Simulation summary

Crystal; Space group; System; Theory; Remark; Result
Ta2AlC MAX phase; No. 194; -; AM05; -; density of states within about 0.4 eV of the Fermi level 0.312 states/eV per atom
cubic Laves phase NbCr2; -; copper at the niobium position, 1 out of 8; TPSS; doubtful: it includes the strain energy of another functional's geometry; substitution energy 1.2 eV
MgZn6Se5Te2; No. 160; neutral vacancy on the selenium sublattice (site 1 of 5), 42-atom cell, μ_i = μ_i(pure element); hybrid DFT (HSE06); -; formation energy 3.8 eV
CsCl-type RhZn; -; (110) facet, film 14.7 angstroms in thickness; PBEsol+DMFT; -; "largest lasting moment of a d shell in the paramagnet 0.156 μB; largest instantaneous moment of a d shell 1.092 μB; mass enhancement of the quasiparticles 1.228"
Nb7Pt; No. 166; -; HSE03; -; density of states within about 0.4 eV of the Fermi level 0.670 states/eV per atom
SrSnP2O8; P-3; neutral Cu interstitial, 36-atom cell; DFT (PBEsol); -; calculated gap between filled and empty levels 0.000 eV
YbAuSb; No. 186; (10-10) facet, film 4.0 angstroms in thickness; DFT (r2SCAN); doubtful: the average over energy may be far from the value at the Fermi level itself, and can even change the other way; density of states within about 0.2 eV of the Fermi level 1.065 states/eV per atom
Ti2Ge; No. 194; (11-20) facet, film 13.4 angstroms in thickness; DFT (r2SCAN); -; surface energy 1.8 J/m2
Ti2TaNbC4; I4/mmm; neutral Ti vacancy, 32-atom cell; DFT (PBEsol); -; density of states within about 0.4 eV of the Fermi level 0.291 states/eV per atom
Nb2Pt3S8Se2; No. 164; neutral vacancy on the selenium sublattice, 45-atom cell, μ_i = μ_i(pure element); rMS-RPBEl; doubtful: it includes the strain energy of another functional's geometry; formation energy 1.0 eV
Sr4SnP; No. 123; (101) facet, film 13.1 angstroms in thickness; r2SCAN+D3(BJ)-ATM+SOC; doubtful: it includes the strain energy of another functional's geometry; surface energy 0.5 J/m2
Al5P4As; No. 8; (010) facet, film 5.8 angstroms in thickness; TM; -; calculated band gap 0.5 eV